Calculated properties

## GaNb$_2$Sb$_3$ [P$\bar{4}$m2, tetragonal]
r²SCAN results
lowest zone-centre optic mode frequency (negative when imaginary): 90.54 cm-1

## RuSi [Pnma, orthorhombic]
HSE06 results
DOS within ~0.2 eV of E$_F$: 0.398 states/eV per atom

## Mg$_4$PbRh$_4$Si$_3$ [I4mm, tetragonal]
OFR2 results
DOS within ~0.4 eV of E$_F$: 0.429 states/eV per atom

## Bi$_3$Ga$_5$PSb [Imm2, orthorhombic]
LDA results
E$_{form}$: -0.05 eV per atom

## Pb3S2Se [Cmcm]
r²SCAN results
E$_{form}$: -0.68 eV per atom

## Ge$_2$NbSn [Pmc2$_1$, orthorhombic]
r²SCAN results
atomic volume: 19.6 A^3/atom

## PtSSe [C2/m], +2.4% biaxial strain in the (100) plane
PET-OMat-S+D3(BJ) (machine-learned potential) results
atomic volume: 21.0 A^3/atom

## C$_6$Si$_5$Sn [C222, orthorhombic]
PBEsol results
E$_{form}$: -0.05 eV per atom